DFT results

At the vdW-DF2 level, Sc5Ir4Ga in P4/mmm shows an E_form of -1.05 eV atom⁻¹.